Simulation summary

Crystal  Space group  Case  Theory  Result
Al2Au2Pr  No. 129  (110) plane strained biaxially by +1.5%  GGA-PBEsol  out-of-plane strain normal to (110) -1.833 %
monoclinic HfO2  P21/c  -  r2SCAN meta-GGA  mean distance between the hafnium site and the 7 closest atoms 2.136 Å
NiCo2  No. 140  -  PET-OMat-S (machine-learned potential)  average volume per atom 11.5 Å^3/atom
Sc2YLaO6  No. 164  (0001) biaxial strain, ε∥ = -1.5%, ε⊥ = 0  GGA-PBE  energy difference ΔE with respect to the unstrained lattice 7.524 meV/atom; average in-plane stress (tensile positive) -5.508 GPa